reaction H2O* + O* → 2 OH* on Mo(110) precovered with 10.7 O per nm², in-plane cell area 1.12 nm²
functional: harmonic transition-state theory on rev-vdW-DF2
remark: this method missed its lab check on clean surfaces' barriers; the layer has a lower arrangement that the search missed
log10 of the backward rate constant in s⁻¹ (300 °C, per site at unit coverages): 6.0